Calculated properties

Task: estimate the PBEsol result for Mg6TlIn3Ga6 [C2, monoclinic].
Answer: average distance between In and its 12 nearest neighbours 3.159 Å and average distance between Tl and its 12 nearest neighbours 3.165 Å

Task: estimate the PBEsol result for Co10InRh3Ni2 [Pm, monoclinic].
Answer: average distance between In and its 12 nearest neighbours 2.643 Å and average distance between Rh and its 12 nearest neighbours 2.595 Å